With PBEsol, we obtain for GeScInSe4 (space group I-4m2) (+1% (001) biaxial strain) a density of states within about 0.2 eV of the Fermi energy of 0.215 states/eV per atom, a strain energy Es of 2.018 meV/atom and an avg. in-plane stress (+ = tension) of 1.435 GPa.
With PBE+D3(BJ), we obtain for In3P2Sb (space group C2221) (remark: doubtful: it includes the strain energy of another functional's geometry) a formation energy from the elements of -0.12 eV atom⁻¹.
With PBE, we obtain for Li4AgCuAs2 (space group R3m) a crystal density of 4.938 g/cm³, an avg. NN distance rNN of 2.616 Å, a lattice parameter a of 4.359 Å, a unit-cell edge length c of 21.39 Å and a ⟨dNN⟩ (As site, 14-fold coordination) of 2.850 Å.
Calculations on Cs2HgTe2 (space group Pbam) (on the lattice of Cs2HgSe2) with HSE06@PBE yield a calculated minimum vertical band gap of 2.565 eV.
Calculations on GeBi2Se2Te2 (space group I-4m2) (external pressure of 4 GPa) with PET-OMat-S (machine-learned potential) yield a V/N of 29.2 A^3/atom.
With GW (G₀W₀@PBE), we obtain for anatase HfO2 a calculated band gap Eg of 6.28 eV. When HfO2 (monoclinic, P21/c) is measured, the band gap is 5.8 eV.
Calculations on ordered In0.5Al0.5Sb (space group P-4m2) (external pressure of 2 GPa) with GW (G₀W₀@LDA) yield a calculated band gap Eg of 1.13 eV.
Calculations on PtCoFe6 (space group P4/mmm) with PBEsol yield a formation energy from the elements of -0.03 eV atom⁻¹.
With PET-OMat-S (machine-learned potential), we obtain for SnAl2Fe6Si3 (space group P3m1) a formation energy from the elements of -0.24 eV atom⁻¹.
Calculations on TiZnPbO4 (space group I4mm) with SCAN (remark: doubtful: it includes the strain energy of another functional's geometry) yield a formation energy from the elements of -1.86 eV atom⁻¹.
With PET-MAD-S 1.6 (machine-learned potential), we obtain for CdPbRb2I6 (space group P4/mmm) (remark: without LO-TO splitting) a highest optical phonon frequency at Γ of 134 1/cm.
Calculations on Cd4PbSe5 (space group I4/mmm) (external pressure of 3 GPa) with PET-OMat-S (machine-learned potential) yield a V/N of 23.9 A^3/atom.